Calculated properties

At the r2SCAN with HSE06 band edges level, S on the Si site in GeSiS$_4$ (I$\bar{4}$, #82) (in the growth that favours it most) shows a ΔH$_f$ (E$_F$ = E$_{VBM}$ + E$_g$/2) of 2.48 eV. According to r2SCAN meta-GGA, the (11$\bar{2}$0) surface plane of Ba$_{12}$Cl$_5$F$_{19}$ (P$\bar{6}$2m, #189) (terminated by 2 F, with 2 Cl beneath, from the bulk band edges) has an ionization potential of 7.46 eV.